Simulation summary

| Formula | Space group | Case | Functional | Remark | Highest zone-center phonon [cm-1] |
|---|---|---|---|---|---|
| triclinic C₁₈H₁₄O₂Se₂ | P-1 | under an applied pressure of 4 GPa | rVV10 | without LO-TO splitting | 3140 |
| Sr2SnI6 | R-3m | - | LDA | without LO-TO splitting | 169 |